First-principles data

r²SCAN gives NaBiTi2O6 [Pc] a ρ of 5.96 g/cm^3, a signed distance to the hull of all other phases (positive above) of 8 meV/atom and an atomisation energy per atom of 5.62 eV/atom. In experiments on Na0.5Bi0.5TiO3 (alloy, rhombohedral perovskite, R3c), the density is 6.01 g/cm³ (ceramic, X-ray density, powder XRD Rietveld).
r²SCAN gives BaRhGe [P4/nmm] a ρ of 5.87 g/cm^3 and an atomisation energy per atom of 4.55 eV/atom.
r2SCAN+rVV10 gives CdZn2PBr3 [Pm] a total (electronic + ionic) dielectric constant of 8.
r²SCAN gives ZrGa3 [I4/mmm] a r2SCAN resistivity of a square wire of width 8 nm at 300 K of 30.7 μΩ cm.
r²SCAN predicts that TbNiAl4Ge2 [R-3m] (remark: 4f moments left out) has a net spin moment of 0.0 μ_B/atom.
HSE gives Cs2Cd(SeO3)2 [R-3m] a net spin moment of 0.0 μ_B/atom.
HSE gives Bi2S3 [P-3m1] a calculated energy band gap of 1.4 eV. Experimentally, Bi2S3 (orthorhombic, Pnma) has a band gap of 1.3 eV.
r²SCAN gives YBe2Al2 [I4/mmm] an electron-phonon resistivity at 300 K of 9 μΩ cm.
r²SCAN gives Sc2TcCo [Fm-3m] a maximum local magnetic moment of 1.36 μ_B, a saturation magnetic polarisation J_s of 0.00 T, a magnitude of the spin polarisation P at the Fermi energy of 0.0 % and a magnetic energy difference ΔE = E_other − E_FM (lowest-energy other order) of -175 meV per magnetic atom.
rev-vdW-DF2 predicts that rutile OsO2 has a net spin moment of 0.0 μ_B/atom.
r²SCAN gives C14 CaAl2 a net spin moment of 0.0 μ_B/atom.
r²SCAN gives CaHfMnH6 [F-43m] a maximum local magnetic moment of 0.38 μ_B, a saturation magnetic polarisation J_s of 0.13 T, a magnitude of the spin polarisation P at the Fermi energy of 65 % and a magnetic energy difference ΔE = E_other − E_FM (lowest-energy other order) of 53.3 meV per magnetic atom.
r2SCAN with independent particles and HSE06's gap, at long wavelengths gives MgIn2Se4 [P21/m] (gap: HSE06, wavelength: 1550, thickness: 500) a static refractive index in the independent-particle approximation of 2.51 and a static birefringence Δn (IPA) of 0.018.
r²SCAN gives BaHf3P4 [R-3m] a net spin moment of 0.0 μ_B/atom.
r²SCAN predicts that SrNiSn2 [Cmcm] has an atomic volume of 24 Å³/atom.
r2SCAN+rVV10 predicts that NaGaI4 [Pmn21] has a formation energy from the elements of -0.8 eV/atom.
HSE predicts that Na2SrSbH [P4/mbm] has a calculated E_g (direct) of 0.84 eV and a calculated E_g^SOC of 0.61 eV.
anisotropic Eliashberg theory in PBEsol gives NaPo [P63/mmc] an anisotropic Eliashberg T_c of 1.9 K.
r2SCAN+rVV10 predicts that SrSn2Se3 [P-3m1] has a conduction-band density of states effective mass of 0.22 m0, an electron effective mass in the lightest direction of 0.19 m0, an electron effective mass in the heaviest direction of 0.42 m0, an energy separation to the next conduction band at the CBM of 1.13 eV, a valence-band DOS effective mass of 0.22 m0 and a m_h* along the lightest direction of 0.22 m0.
r²SCAN predicts that Zr5Ti3Ge4O24 [C2] has an atomic volume of 10 Å³/atom.
HSE predicts that Cs3ScI6 [Fm-3m] has a calculated E_g (direct) of 3.68 eV.
a calculation of effective masses (r2SCAN on HSE06's structure, without spin-orbit coupling) predicts that M'-YTaO4 has a mean hole effective mass m_h* of 2.47 m0, a conduction-band density of states effective mass of 3.08 m0, an electron effective mass in the lightest direction of 1.22 m0, an electron effective mass in the heaviest direction of 2.60 m0, an energy separation to the next conduction band at the CBM of 0.56 eV and a valence-band DOS effective mass of 2.60 m0.
r²SCAN predicts that CdO [Fm-3m] has a ρ of 8.18 g/cm^3, a signed distance to the hull of all other phases (positive above) of -339 meV/atom and an atomisation energy per atom of 3.21 eV/atom. In the lab, it shows a density of 8.15 g/cm³ (293 K, crystalline) and a cohesive energy of 147.5 kcal/mol (rock salt).
r²SCAN gives NaNiAs [P4/nmm] a net spin moment of 0.0 μ_B/atom.